With transition-state theory on r²SCAN+rVV10, we obtain for the reaction [C2F3O2]* + MoO2Cl2 → Cl* + [C2F3O2]MoO2Cl at a full inhibitor layer of CF3COOH (bound by CF3COOH + OH* → C2O2F3* + H2O; 3.4 per nm²), less one molecule per cell, on a-SiO$_2$ with an OH site density of 4.1 sites/nm² (surface cell area 1.45 nm², p = 10 Pa) (remark: not checked against measurements; an unconfirmed saddle; one patch of a glass that a learned potential made; the slab has a lower form; with estimated vibrations) a log10(ν / s⁻¹) of the reaction out of the adsorbed state at 400 °C of 11.5 and a lg(k/s⁻¹) for the reaction starting from the adsorbed state, 400 °C of 0.6. With transition-state theory on r²SCAN+rVV10, we obtain for the reaction O-H* + MoO2Cl2 → O-MoO2Cl* + HCl at a full inhibitor layer of butylphosphonic acid (bound by BuPO3H2 + OH* → PC4H10O3* + H2O; 5.4 per nm²), less one molecule per cell, on a-Al$_2$O$_3$ with an OH site density of 7.2 sites/nm² (surface cell area 1.11 nm², p = 10 Pa) (remark: not checked against measurements; a higher saddle may lie on the way; one patch of a glass that a learned potential made; the reference layer relaxed to a lower form; the slab has a lower form; with estimated vibrations) a log10(ν / s⁻¹) of the reaction out of the adsorbed state at 400 °C of 13.2 and a lg(k/s⁻¹) for the reaction starting from the adsorbed state, 400 °C of 6.5. With transition-state theory on r²SCAN+rVV10, we obtain for the reaction [C2H5S]* + Hf(NMe2)4 → NMe2* + [C2H5S]Hf(NMe2)3 (Hf(NMe2)4 = tetrakis(dimethylamido)hafnium) at a full inhibitor layer of ethanethiol (bound by EtSH → C2H5S* + ½ H2; 6.1 per nm²), less one molecule per cell, on bare W(110) surface (surface cell area 1.48 nm², p = 10 Pa) (remark: not checked against measurements; from a constrained structure, not a true saddle; with estimated vibrations) a log10(ν / s⁻¹) of the reaction out of the adsorbed state at 250 °C of 8.5 and a lg(k/s⁻¹) for the reaction starting from the adsorbed state, 250 °C of -9.5. Calculations on the reaction [C2H3O2]* + Hf(OtBu)4 → OtBu* + [C2H3O2]Hf(OtBu)3* (Hf(OtBu)4 = tetrakis(tert-butoxo)hafnium) at a full inhibitor layer of acetic acid (bound by AcOH → C2H3O2* + ½ H2; 7.6 per nm²), less one molecule per cell, on bare Ru(0001) (1.57 nm² cell, gas at 10 Pa) with transition-state theory on r²SCAN+rVV10 (remark: not checked against measurements; from a constrained structure, not a true saddle; with estimated vibrations) yield a log10(ν / s⁻¹) of the reaction out of the adsorbed state at 250 °C of 11.8 and a lg(k/s⁻¹) for the reaction starting from the adsorbed state, 250 °C of -33.6. With transition-state theory on r²SCAN+rVV10, we obtain for the reaction RuO4 → RuO4* (between the inhibitors) at a full inhibitor layer of benzotriazole (bound by benzotriazole → C6H4N3* + ½ H2; 5.0 per nm²), less one molecule per cell, on clean TiN(100) surface (surface cell area 1.78 nm², p = 10 Pa) (remark: not checked against measurements; from a constrained structure, not a true saddle; the adsorbed precursor is ionized, so this holds only at about one per cell; the top may be a constrained point on the way into the layer; with estimated vibrations) a log10(ν / s⁻¹) of the reaction out of the adsorbed state at 250 °C of 12.1 and a lg(k/s⁻¹) for the reaction starting from the adsorbed state, 250 °C of 3.5. Calculations on the reaction MoOF4 → MoOF3* + F* at a full inhibitor layer of acetic acid (bound by AcOH + NH2* → C2H3O2* + NH3; 4.3 per nm²) on amorphous Si$_3$N$_4$ film surface with NH$_2$ and NH site densities of 4.3 and 4.3 nm⁻², respectively (surface cell area 1.16 nm², p = 10 Pa) with transition-state theory on r²SCAN+rVV10 (remark: not checked against measurements; from a constrained structure, not a true saddle; its edge-sharing tetrahedra may be unusually reactive; one patch of a glass that a learned potential made; the slab has a lower form; the true top may be higher; with estimated vibrations) yield a log10(ν / s⁻¹) of the reaction out of the adsorbed state at 400 °C of 11.6 and a lg(k/s⁻¹) for the reaction starting from the adsorbed state, 400 °C of 3.1. Calculations on the reaction [C4H9O]* + Ru(tmm)(CO)3 → [C4H9O]Ru(tmm)(CO)2* + CO (Ru(tmm)(CO)3 = tricarbonyl(trimethylenemethane)ruthenium) at a full inhibitor layer of butanal (bound by butanal + H* → C4H9O*; 3.0 per nm²), less one molecule per cell, on hydroxylated ZrO$_2$(-111) in the monoclinic phase, with 4.5 bridging OH/nm² (surface cell area 1.33 nm², p = 10 Pa) with transition-state theory on r²SCAN+rVV10 (remark: not checked against measurements; an unconfirmed saddle; with estimated vibrations) yield a log10(ν / s⁻¹) of the reaction out of the adsorbed state at 250 °C of 13.1 and a lg(k/s⁻¹) for the reaction starting from the adsorbed state, 250 °C of -6.5. Calculations on the reaction Ru(tmm)(CO)3 → Ru(tmm)(CO)2* + CO (Ru(tmm)(CO)3 = tricarbonyl(trimethylenemethane)ruthenium) at a full inhibitor layer of trimethoxy(propyl)silane (bound by Si(nPr)(OMe)3 + H* → SiC5H13O2* + CH4O; 2.5 per nm²) on a-HfO$_2$ with an OH site density of 6.7 sites/nm² (surface cell area 1.19 nm², p = 10 Pa) with transition-state theory on r²SCAN+rVV10 (remark: not checked against measurements; from a constrained structure, not a true saddle; one patch of a glass that a learned potential made; with estimated vibrations) yield a log10(ν / s⁻¹) of the reaction out of the adsorbed state at 250 °C of 13.2 and a lg(k/s⁻¹) for the reaction starting from the adsorbed state, 250 °C of -35.7. Calculations on the reaction MoO2Cl2 → MoO2Cl* + Cl* at a full inhibitor layer of methanethiol (bound by MeSH → CH3S* + ½ H2; 7.8 per nm²) on bare Mo(110) surface (surface cell area 1.54 nm², p = 10 Pa) with transition-state theory on r²SCAN+rVV10 (remark: not checked against measurements; an inhibitor lifts off the surface, over an unknown barrier; an unconfirmed saddle; includes a rearrangement of the surface; the adsorbed precursor is ionized, so this holds only at about one per cell; the inhibitors move aside, over an unknown barrier; with estimated vibrations) yield a log10(ν / s⁻¹) of the reaction out of the adsorbed state at 400 °C of 11.5 and a lg(k/s⁻¹) for the reaction starting from the adsorbed state, 400 °C of 4.1. With transition-state theory on r²SCAN+rVV10, we obtain for the reaction Si-H* + TiI4 → Si-TiI3* + HI on Si(100)-(2×1), with one H on each dimer atom (1.18 nm² cell, gas at 10 Pa) (remark: this method missed its lab check on sticking probabilities; with estimated vibrations) a log10(ν / s⁻¹) of the reaction out of the adsorbed state at 250 °C of 12.2 and a lg(k/s⁻¹) for the reaction starting from the adsorbed state, 250 °C of -3.8.